Computed values

Within PBEsol, Cu3Li (space group I4/mmm) is found to have a shear modulus of 45 GPa and a Young's modulus (Y) of 118 GPa. 1T-titanium ditelluride was studied in r²SCAN+rVV10, where its shear modulus equals 20 GPa and its Young's modulus (Y) equals 50 GPa. tetragonal PTO was studied in r²SCAN+rVV10, where its shear modulus equals 53 GPa and its Young's modulus (Y) equals 132 GPa. Experiment gives PbTiO3 (P4mm) a Young's modulus of 81 GPa (298 K). Nd2AlGe2As4 (space group C2/m) was studied in r²SCAN, where its shear modulus equals 23 GPa and its Young's modulus (Y) equals 57 GPa. PdRh2Te6 (space group C2/m) was studied in r²SCAN, where its shear modulus equals 21 GPa and its Young's modulus (Y) equals 54 GPa. PbCu3Ni4V16O48 (space group C2) was studied in r²SCAN, where its shear modulus equals 31 GPa and its Young's modulus (Y) equals 80 GPa. BiGePr (space group Cmcm) was studied in r²SCAN+rVV10, where its shear modulus equals 41 GPa and its Young's modulus (Y) equals 103 GPa. α-strontium cyanamide (space group Pnma) was studied in r²SCAN+rVV10, where its shear modulus equals 16 GPa and its Young's modulus (Y) equals 44 GPa. BiSnTi6 (space group Pm-3) was studied in r²SCAN, where its shear modulus equals 56 GPa and its Young's modulus (Y) equals 144 GPa. Within r²SCAN+U, hexagonal rubidium hexafluoromanganate(IV) is found to have a shear modulus of 13 GPa and a Young's modulus (Y) of 32 GPa. Within r²SCAN, MoO4Tm (space group C2/c) is found to have a shear modulus of 78 GPa and a Young's modulus (Y) of 205 GPa. Within r²SCAN+rVV10, Cu3O7Sr2Y (space group Pmmm) is found to have a shear modulus of 64 GPa and a Young's modulus (Y) of 167 GPa. Within r²SCAN+rVV10, Sc5Si6 (space group Cmmm) is found to have a shear modulus of 71 GPa and a Young's modulus (Y) of 175 GPa. Within r²SCAN+U, holmium chromite (space group Pnma) is found to have a shear modulus of 108 GPa and a Young's modulus (Y) of 277 GPa. Within r²SCAN, Co3GaNb2 (space group P63/mmc) is found to have a shear modulus of 81 GPa and a Young's modulus (Y) of 213 GPa. Within r²SCAN, Cd7Cs8F48In8Ru (space group Cm) is found to have a shear modulus of 17 GPa and a Young's modulus (Y) of 44 GPa. AlN2Y3 (space group P63/mmc) was studied in r²SCAN, where its shear modulus equals 74 GPa and its Young's modulus (Y) equals 181 GPa. Within r²SCAN, Al6BaPt (space group Imm2) is found to have a shear modulus of 49 GPa and a Young's modulus (Y) of 120 GPa. Within r²SCAN+rVV10, monoclinic lead selenate is found to have a shear modulus of 25 GPa and a Young's modulus (Y) of 67 GPa. Within r²SCAN+U, O24Sc7V9 (space group P1) is found to have a shear modulus of 84 GPa and a Young's modulus (Y) of 222 GPa. Within PBEsol, SnTi2 (space group P63/mmc) is found to have a shear modulus of 64 GPa and a Young's modulus (Y) of 165 GPa. Within r²SCAN+rVV10, Cu2HgSSe3Si (space group Cm) is found to have a shear modulus of 26 GPa and a Young's modulus (Y) of 70 GPa. O8Pb2Zr3 (space group C2/m) was studied in r²SCAN, where its shear modulus equals 34 GPa and its Young's modulus (Y) equals 88 GPa. Mo2Nb3Ta2 (space group I4/mmm) was studied in r²SCAN, where its shear modulus equals 44 GPa and its Young's modulus (Y) equals 124 GPa. Within r²SCAN+rVV10, In2Se5 (space group Cc) is found to have a shear modulus of 10 GPa and a Young's modulus (Y) of 26 GPa. Within r²SCAN+rVV10, InSe8Ti4 (space group R-3m) is found to have a shear modulus of 27 GPa and a Young's modulus (Y) of 64 GPa. Ag3P6Si3Sn2 (space group I-43m) was studied in r²SCAN, where its shear modulus equals 39 GPa and its Young's modulus (Y) equals 100 GPa. Within r²SCAN, Sc8C3N (space group R-3m) is found to have a shear modulus of 59 GPa and a Young's modulus (Y) of 146 GPa. spinel CuRh2S4 was studied in r²SCAN, where its shear modulus equals 37 GPa and its Young's modulus (Y) equals 101 GPa. C8MnSc15 (space group P3m1) was studied in r²SCAN, where its shear modulus equals 33 GPa and its Young's modulus (Y) equals 87 GPa. Within r²SCAN, As4ReTa4 (space group I4/m) is found to have a shear modulus of 83 GPa and a Young's modulus (Y) of 209 GPa. B4TaZr (space group P6/mmm) was studied in r²SCAN, where its shear modulus equals 229 GPa and its Young's modulus (Y) equals 539 GPa.